Simulation summary

formula  space group  system  theory  EA [eV]
BSe  -  isolated sheet  HSE06  2.43
W3MoS8  Pm  isolated sheet, 1-layer slab  TM  4.01
LuSF(11-20) surface  R-3m  thickness t = 7.8 Å  HSE06  2.45
CaZnO2  Pnma  (001) surface, 10.7 Å film  r²SCAN+D3(BJ)-ATM  3.80
InAl2P2As  I-4m2  (100) surface, 4.0 Å film  r²SCAN+D4  3.45
L-Mg2NF(110) surface  -  thickness t = 7.4 Å  r²SCAN  3.26
chalcopyrite ZnGeN2(110) surface  -  thickness t = 6.4 Å  PBEsol  4.46
Tl2Cu2HfS4  C2/m  (010) surface, 5.6 Å film  HSE06  3.05